rhombohedral UHfNb2C4 (R3m); DFT-r2SCAN; bulk elastic modulus 234 GPa
orthorhombic SrHgSiSe4 (Ama2); DFT-r2SCAN; shear modulus of elasticity 18 GPa; E-modulus 46 GPa